When rhombohedral Ta₈C₅ [R3̄m, #166] (uniaxial [0001] strain of +1.5%) is calculated with PBE, the volume is 13.3 Å3/atom.